[r2SCAN] cubic platinum dialuminide [Fm3̄m, No. 225], Cu solute, rich limits from the elemental reference phases or the onset of spontaneous vacancy formation, neglecting secondary compound phases (remark: this method missed its lab check): equilibrium activation energy for diffusion by the Al vacancy mechanism, relative to its most stable site (Pt-rich limit) = 1.97 eV, equilibrium E_a for Al-vacancy-assisted diffusion from the ground-state site, Al-rich = 5.50 eV
[PBEsol on r2SCAN geometries] Ru2Al3 [I4/mmm], dissolved W, rich limits set by the pure elements or spontaneous vacancies, ignoring other compounds (remark: the same calculation in r2SCAN missed its lab check): equilibrium activation energy for diffusion by the Al vacancy mechanism, relative to its most stable site (Ru-rich limit) = 3.36 eV, equilibrium E_a for Al-vacancy-assisted diffusion from the ground-state site, Al-rich = 4.73 eV